First-principles data

BiInSe3 [R3m], two-dimensional (2D) nanosheet, 3 ML by PBE+D3(BJ) -> nearest-neighbor distance averaged over all atoms 2.799 angstrom, height difference Δz between the highest and lowest atoms 25.36 angstrom, mean interlayer spacing ⟨d⟩ 9.338 angstrom
TiSi [Cmmm], (100)-oriented surface, 14.5 Å thin film by PBE -> nearest-neighbor distance averaged over all atoms 2.625 angstrom, film thickness (nucleus to nucleus) 12.78 angstrom, closest atom–atom distance 2.595 angstrom